DFT results

[DFT-HSE06] rutile TiO2 [P4_2/mnm], Re dopant on a Ti site, net spin 0 μB at charge +3 and 1 μB at charge +2 (remark: depends on the cell's size; from an extrapolated curve; such barriers missed their lab check, and real ones can be far lower): ΔEb for electron capture, q = +3 (classical, from potential energy curves along the configuration coordinate) = 0.08 eV
[DD-r2SCAN] alpha-quartz SiO2 [P3_221], O-site vacancy neighboring a C dopant on an O site, net spin 1 μB at charge -1 and 0 μB at charge -2 (remark: such barriers missed their lab check, and real ones can be far lower): ΔEb for electron capture, q = -1 (classical, from potential energy curves along the configuration coordinate) = 0.10 eV, Marcus barrier for conduction-band electron capture by the -1 charge state = 0.09 eV